quartz (SiO2) [P3_221, no. 154], Al–N complex (Al_Si–N_O), in its lowest form at each charge
functional: HSE
remark: the supercell may bias an open shell's anisotropy; not checked against measurements
change in defect formation energy at -1.5% volumetric strain under hydrostatic deformation, charge state 0: 49 meV
change in defect formation energy at +1.5% volumetric strain under hydrostatic deformation, charge state 0: -48 meV
formation energy at -2% (001) biaxial strain relative to the unstrained crystal, q = 0: 126 meV
formation energy at +2% (001) biaxial strain relative to the unstrained crystal, q = 0: -129 meV
change in defect formation energy at -1% strain under uniaxial stress along [100] for charge state 0, most favorable orientation: 2 meV
change in defect formation energy at +1% strain under uniaxial stress along [100] for charge state 0, most favorable orientation: -55 meV

amorphous In-Ga-Zn-O (In:Ga:Zn = 1:4:1), In atom (with a share of the trapped electrons; neighbours O at 2.20, 2.22, 2.26, 2.30 and 2.43 Å; nearest metal Ga at 2.76 Å; 2.92 Å from the defect) at interstitial H (charge -1; as a hydroxyl; nearest metals Ga at 2.4 Å, Zn at 2.4 Å, Ga at 2.5 Å, Ga at 2.5 Å and In at 2.8 Å)
functional: LAK ΔSCF on r2SCAN geometries
remark: not checked against measurements; a learned potential made the glass; metals trap two of the electrons, and in HSE06 such forms are almost never as stable as charge +1; without the cell's charged background, about 0.2 eV higher per unit of positive charge
ΔBE(In 3d) relative to the In mean in the defect-free film: -0.31 eV

amorphous In-Zn oxide (In:Zn = 1:3), Zn atom (bonded to 3 O; to 4 O without the defect; 2.78 Å from the defect) at an O vacancy (charge 0; the missing O was bonded to 1 In and 3 Zn; nearest metals Zn at 1.8 Å, Zn at 1.9 Å, In at 2.2 Å, Zn at 2.8 Å and Zn at 3.4 Å)
functional: r²SCAN
remark: such values missed their lab check; a learned potential made the glass
⁶⁷Zn C_Q: 53.6 MHz
quadrupolar asymmetry: 0.49

TiAlN2 [I4_1/amd, no. 141], S bound to the Al vacancy, S next to 2 N, one Ti atom moved from its own site to a site of Al
functional: r²SCAN
shortest sulfur-nitrogen distance: 1.68 Å
off-center displacement of S from the vacancy at the nearest ideal Ti site: 1.06 Å